Within DFT-r2SCAN, LaCu<sub>2</sub>Si<sub>2</sub> [I4/mmm] (relaxed using the r2SCAN functional) is found to have a v<sub>F</sub> (Fermi-surface average) of 7.83 ×10⁵ m/s.

Within r2SCAN+rVV10//rev-vdW-DF2, the reaction Ru(PF3)5* → Ru(PF3)4* + PF3* on Ru(0001) precovered with 3.8 N per nm² (1.59 nm² cell) (remark: the same calculation in rev-vdW-DF2 missed its lab check on clean surfaces' barriers; an adsorbed state may be short-lived; the barrier may be too high, as the path starts above the reactants' lowest state; further bonds break past the saddle) is found to have an E<sub>a</sub> of the reverse step, with the products adsorbed apart as the reference of 3.57 eV.

A C atom (bonded to 3 H and C; 2.7 Å above the adsorbate-free surface's top heavy atom) of intact adsorbed AlEt3 on bare TiSi<sub>2</sub> (001) substrate (C54 phase) (coverage = 0.64/nm2) was studied in RPBE ΔSCF on r2SCAN+rVV10 geometries (remark: its lab check passed, but had no case like this; the thin slab distorts; the surface is metastable, as it has a lower form), where its C 1s core-level binding energy (CLBE, Fermi-level reference, aligned to one measured peak) equals 284.95 eV.

Within DFT-PBEsol, the Ca interstitial (Ca<sub>i</sub>) in HfO<sub>2</sub> (hafnium oxide) [Pca2<sub>1</sub>] (at the lowest point of the migration energy curve) (remark: depends on the cell's size; a rival form or path lies close; not checked against measurements) is found to have an Ω<sub>rel</sub> for q = +2 with E<sub>F</sub> at the valence-band maximum of 18.5 Å³ and a charge-state +2 relaxation volume, Fermi level pinned to the conduction band edge of 22.2 Å³.

Within rev-vdW-DF2//r2SCAN+rVV10, the reaction Al(CH3)3(g) → Al(CH3)2* + CH3* (dissociative adsorption) at the two atoms of one dimer (bare Si and bare Si) on otherwise H-terminated Si(001)-(2×1) (cell area 2.36 nm²) (remark: not checked against measurements) is found to have an adsorption energy prior to reaction (negative values indicate binding) of -0.84 eV and an energy change on forming the product from the separated reactants of -2.56 eV.

Within transition-state theory on rev-vdW-DF2//r2SCAN+rVV10, the reaction O-H* + SiMe2Cl2 → O-SiMe2Cl* + HCl (SiMe2Cl2 = dichlorodimethylsilane) on methylated a-SiO<sub>2</sub> representing SiOCH, with surface densities of 2.8 nm⁻² for Si-CH<sub>3</sub> and 1.4 nm⁻² for OH (A = 1.45 nm², P = 10 Pa) (remark: this method missed its lab check on sticking probabilities; one patch of a glass that a learned potential made; the slab may have a lower form) is found to have a base-10 logarithm of the per-site net rate in s⁻¹ at 150 °C, assuming no competing reactions of -8.1, a base-10 logarithm of the per-site net rate in s⁻¹ at 250 °C, assuming no competing reactions of -6.7, a base-10 logarithm of the per-site net rate in s⁻¹ at 350 °C, assuming no competing reactions of -5.7 and a base-10 logarithm of the per-site net rate in s⁻¹ at 450 °C, assuming no competing reactions of -5.0.

Within LAK on r2SCAN geometries, an O atom (bonded to 1 In, 1 Ga and 1 Zn; 2.42 Å from the defect) at an O vacancy holding two H (charge +2; as one H on metal and a hydroxyl; the missing O was bonded to 2 In, 1 Ga and 1 Zn; nearest metals Zn at 2.0 Å, Ga at 2.1 Å, In at 2.6 Å, In at 2.7 Å and Ga at 3.3 Å) in amorphous InGaZnO4 of low density (4.75 g/cm³) (remark: such values missed their lab check; a learned potential made the glass) is found to have a ¹⁷O quadrupolar coupling constant C_Q of 4.35 MHz.

HCOOH(a) → CHOH(a) + O(a) on the Mo(110) surface with a preadsorbed chlorine density of 8.9 atoms/nm² (supercell area of 1.12 nm²) was studied in harmonic transition-state theory on RPBE//rev-vdW-DF2 (remark: the layer rearranges into a higher form than its reference, and a lower one may exist; any barrier to entering the layer is left out), where its log10 of the reactive sticking probability at 300 °C, assuming no blocking by the layer equals -20.2.

Within optB88-vdW on rev-vdW-DF2 geometries, an ordered monolayer of the phosphonic acid C4H11O3P (R-PO(OH)2 → RPO3H* + ½ H2, R = butyl) on bare W(110) substrate (areal density 4.72 nm⁻², 1-molecule supercell) (remark: not checked against measurements) is found to have a per-molecule reaction energy ΔE<sub>r</sub> (from the uncoated surface and gaseous reactant, ΔE<sub>r</sub> < 0 favorable) of -3.31 eV.

Within HSE06 on r2SCAN geometries, an O atom (bonded to 2 In and 1 Ga; 3.92 Å from the defect) at interstitial H (charge +1; as a hydroxyl; nearest metals Ga at 2.5 Å, Ga at 2.6 Å, In at 2.7 Å, In at 2.8 Å and In at 2.9 Å) in amorphous In-Ga mixed oxide with a molar In-to-Ga ratio of 2:1 (remark: such values missed their lab check; a learned potential made the glass) is found to have a ¹⁷O quadrupolar coupling constant C_Q of 5.22 MHz.

Within r2SCAN with HSE06 band edges, a Rh-for-Ti substitution (Rh<sub>Ti</sub>) in tetragonal barium titanate (each chemical potential set to the energy per atom of the pure element) (remark: the perfect host is probably unstable at 0 K; not checked against measurements) is found to have a formation energy (E<sub>F</sub> = E<sub>g</sub>/2) of 7.66 eV and a lowest-formation-energy charge state at midgap of -1 e.

The complex formed by a Sn-for-Ga substitution and a N self-interstitial (Sn<sub>Ga</sub>–N<sub>i</sub>) in GaN (gallium nitride) (q = 0) was studied in DFT-r2SCAN, where its Bader charge of one N atom 3.5 Å from the defect center equals -1.60 e, its Bader charge of one Ga atom 3.6 Å from the defect center equals 1.63 e, its Bader charge of one N atom 3.9 Å from the defect center equals -1.60 e, its Bader charge of one N atom 4.0 Å from the defect center equals -1.61 e and its Bader charge of one N atom 4.2 Å from the defect center equals -1.62 e.

Within optB88-vdW on rev-vdW-DF2 geometries, an ordered monolayer of the phosphonic acid C12H27O3P (R-PO(OH)2 → RPO3H* + H*, R = dodecyl, H* on a surface anion) on bare rutile TiO2(110) (remark: not checked against measurements; sensitive to the slab's thickness; a small difference, which magnifies errors; at one density or more, not every molecule is bonded to the surface; at one density or more, protons moved, so the layer isn't quite the equation's product) is found to have a ΔE per added molecule (3.49 → 5.23 molecules/nm², ΔE < 0 favorable) of -2.4 eV.

The complex formed by a C-for-S substitution and a missing S atom (C<sub>S</sub>–v<sub>S</sub>) in tungstenite (tungsten disulfide) [P6<sub>3</sub>/mmc] (2H polytype, at the measured lattice, charge 0, atom: S with 3 W at 2.37 to 2.42 Å, 3.2 Å from the defect) was studied in PBEsol ΔSCF on r2SCAN geometries (remark: such values missed their lab check, which had only other elements), where its S 2p core-electron binding energy shift (ΔCEBE) relative to the pristine lattice equals 0.06 eV.

The reaction Ru(EtCp)2 → C14H17Ru* + H* (dissociative adsorption) on Ir(111), with a quarter layer of O in fcc hollows (2×2) (1.02 nm² supercell) was studied in r2SCAN+rVV10, where its Bader charge of the reacting C atom at the transition state equals -0.13 e and its Bader charge of the reacting H atom at the transition state equals 0.04 e.

Within r2SCAN+rVV10, tetragonal (P42/nmc) ZrO2 with Zn on 3.12% of the cation sites and compensating vacancies on 1.56% of the O sites (clamped to the polar phase's (001) plane at 0% biaxial strain, in its own lowest orientation, one quasi-random Zr31ZnO63 cell) is found to have a CN_eff(Zn) of 3.7, a mean bond length around Zn of 1.972 Å, a CN_eff(Zr) of 6.4, a mean bond length around Zr of 2.146 Å, a CN_eff(O) of 3.2 and a mean bond length around O of 2.141 Å.

A Zn atom (neighbours O at 1.98, 2.03, 2.06 and 2.08 Å; H at 1.80 Å; nearest metal Zn at 2.86 Å; 1.8 Å from the defect) at interstitial H (charge 0; as H on metal; nearest metals Zn at 1.7 Å, Zn at 1.8 Å, Zn at 3.0 Å, Zn at 3.2 Å and Zn at 3.3 Å) in amorphous Ga-Zn oxide (Ga:Zn = 1:5) was studied in HSE06 on r2SCAN geometries (remark: a learned potential made the glass; this form is never the stable one in HSE06), where its s-orbital spin population in the atom's PAW sphere equals -0.009 electrons, its p component of the local spin magnetization in the PAW sphere equals 0.000 electrons and its d spin density integrated over the atom's PAW sphere equals 0.049 electrons.

Within r2SCAN on HSE06 geometries, the H interstitial (H<sub>i</sub>) in alpha-alumina [R-3c] (charge 0, spin 1/2, about S6 symmetry, nucleus: O with 4 Al at 1.85 to 1.97 Å, 4.23 Å from the atom with the most spin, mean of 6 alike) (remark: this charge is never the stable one; in a test radical the isotropic part was over 25% off the all-electron value) is found to have an isotropic hyperfine interaction with the oxygen-17 nucleus of -1.67 MHz and an anisotropic ¹⁷O hyperfine coupling constant b (A∥ = a + 2b) of -0.34 MHz.

an isolated slab with 6 metal-atom layers built from bulk ferroelectric Pca21 HfO<sub>2</sub> in the (100) orientation (c as the polar axis, adsorbate-free 1×2 supercell of area 51 Å² containing 2 Gd_Hf and 1 V_O, dopants in the first cation layer from the surface) was studied in one-shot HSE06 on r2SCAN+rVV10 orbitals and geometries (remark: not checked against measurements; the doped film is only metastable; the k-mesh can miss a band edge; 4f levels left out), where its E<sub>vac</sub> − E<sub>VBM</sub> at the surface closest to the dopants equals 7.45 eV, its energy from the valence band maximum to the vacuum level at the far face equals 8.45 eV, its depth of the conduction band minimum below the vacuum level of the face near the dopants equals 2.40 eV, its far-side electron affinity equals 3.39 eV and its calculated bandgap (counting any surface states) equals 5.05 eV.

gaseous Ti(OMe)3(SMe)⁺ (doublet, cation of: (methanethiolato)trimethoxotitanium) was studied in ωB97X-D3(BJ), where its Ti Hirshfeld charge equals 0.66 e, its minimum Hirshfeld charge of any OMe ligand equals -0.05 e, its maximum Hirshfeld charge among the OMe ligands equals -0.03 e, its Hirshfeld charge on the methanethiolato ligand equals 0.46 e, its Hirshfeld N<sub>α</sub> − N<sub>β</sub> for the Ti atom equals 0.01 and its lowest net spin population on one methoxy moiety from Hirshfeld partitioning equals 0.00.

the Si<sub>2</sub>H<sub>6</sub>(a) + I(a) → SiH<sub>3</sub>SiH<sub>2</sub>(a) + HI(a) reaction on the Si-terminated (10-11) slab of hexagonal MoSi<sub>2</sub> was studied in harmonic transition-state theory on optB88-vdW//rev-vdW-DF2 (remark: the same calculation in rev-vdW-DF2 missed its lab check on barriers; the surface itself rearranges), where its log10 k<sub>fwd</sub> (s⁻¹ per site, unit coverages) at 200 °C equals -4.2, its log10 k<sub>fwd</sub> (s⁻¹ per site, unit coverages) at 300 °C equals -1.4 and its log10 k<sub>fwd</sub> (s⁻¹ per site, unit coverages) at 400 °C equals 0.5.

Within transition-state theory on rev-vdW-DF2//r2SCAN+rVV10, MoOCl4 adsorbed on amorphous Si<sub>2</sub>N<sub>2</sub>O slab bearing NH<sub>2</sub> (1.7 nm⁻²), OH (3.4 nm⁻²) and NH (3.4 nm⁻²) (surface cell area 1.18 nm²) (remark: not checked against measurements; one patch of a glass that a learned potential made; the slab has a lower form) is found to have an Arrhenius activation energy for molecular desorption (250 °C) of 0.86 eV, a log10(k<sub>des</sub>/s⁻¹) for molecular desorption at 150 °C of 6.9, a log10(k<sub>des</sub>/s⁻¹) for molecular desorption at 250 °C of 8.9, a log10(k<sub>des</sub>/s⁻¹) for molecular desorption at 350 °C of 10.2 and a log10(k<sub>des</sub>/s⁻¹) for molecular desorption at 450 °C of 11.1.

the aqueous equilibrium N2H6²⁺ ⇌ N2H5⁺ + H⁺ (ligand, in any protonation state: hydrazine) was studied in ωB97M-V/SMD//B3LYP-D4 with no outer waters and a literature proton hydration energy (remark: this method missed its lab check; the method's mean absolute error on like measurements is 3.0 log units), where its negative base-10 logarithm of the acid dissociation constant at 25 °C equals -13.8 and its standard reaction Gibbs energy at 25 °C equals -78.7 kJ/mol.

Within DFT-HSE06, the complex formed by a missing B atom and a missing N atom (v<sub>B</sub>–v<sub>N</sub>) in zinc-blende boron nitride (charge +2, spin 1, about C3v symmetry, nucleus: N with 4 B at 1.56 to 1.58 Å, 2.47 Å from the atom with the most spin, mean of 6 alike) is found to have a ¹⁴N principal hyperfine coupling constant (smallest in magnitude) of 1.75 MHz, a principal component of A(¹⁴N) with the second-largest magnitude of 1.77 MHz, a largest-magnitude principal value of the ¹⁴N hyperfine tensor of 5.16 MHz and a core-polarization contribution to the ¹⁴N isotropic hyperfine coupling constant of -1.02 MHz.